## Mn2NbS6 (space group C2/m, monoclinic), two-dimensional (2D) nanosheet, layer count 1
HSE06+D3(BJ) results
largest single-site spin moment (m_max): 3.450 μ_B

## Cu2H3KO10Se2 (space group C2/m, monoclinic)
OFR2 results
largest single-site spin moment (m_max): 0.655 μ_B